Task: estimate the DFT-r2SCAN result for Mg2Tl in P-62m.
Answer: Tl-6s N(EF) per eV per Tl atom 0.064 and Tl-6p N(EF) per eV per Tl atom 0.56

Task: estimate the DFT-r2SCAN result for orthorhombic Ba3Al4 in Immm, No. 71.
Answer: θCW 27 K

Q: What does r2SCAN+rVV10 give for monoclinic NaSbSe2 in C2/c, No. 15?
A: The me* (4° from [100]) is 0.17 m₀, the electron effective mass along the b axis is 0.20 m₀ and the electron effective mass in a direction tilted 4 degrees from the perpendicular to the ab plane is 4.4 m₀.

Q: What does r2SCAN+rVV10 give for rhombohedral Pt3AlO8 in R-3m, No. 166?
A: The free-carrier plasma frequency is 0.69 eV, the rms Fermi velocity ⟨v_F²⟩^(1/2) is 0.92 ×10⁵ m/s, the λ × ρ0 is 106 ×10⁻¹⁶ Ω m², the smallest intraband plasma frequency is 0.40 eV, the ωp,max is 0.80 eV and the ρλ product along the best axis is 83.9 ×10⁻¹⁶ Ω m².

Q: What does DFT-HSE06 give for Ni2O(PO4) in Pnma?
A: The theoretical direct band gap is 0.26 eV.

Q: What does DFT-r2SCAN give for cubic Tl2CuAsCl6 in Fm-3m, No. 225?
A: The energy separation ΔE to the next valence band is 0.45 eV.

Q: What does DFT-r2SCAN give for monoclinic Cu6Zn2Si in C2/m, No. 12?
A: The nearest-neighbour Cu–Si distance is 2.51 Å, the Cu–Cu nearest-neighbor distance is 2.52 Å and the nearest-neighbour Cu–Zn distance is 2.52 Å.

Task: estimate the DFT-r2SCAN result for hexagonal Sc3Ir2In4 in P-6, No. 174.
Answer: ΔHf -0.70 eV/atom

Task: estimate the r2SCAN+U result for triclinic RbNp3O9 in P1, No. 1.
Answer: V/N 17.8 Å³/atom

Q: What does DFT-r2SCAN give for hexagonal La3WO6Cl3 in P63/m, No. 176?
A: The CBM effective mass is 6.30 m₀.

Q: What does DFT-r2SCAN give for PrPd2Ga in Pnma?
A: The magnitude of the Ga quadrupole coupling constant is 23.0 MHz and the highest NQR transition frequency for Ga is 11.5 MHz.

Task: estimate the DFT-r2SCAN result for cubic Ba2AgTeO6 in Fm-3m, No. 225.
Answer: Re εr at 633 nm wavelength -0.71 and imaginary part of the dielectric constant at a wavelength of 633 nm 2.3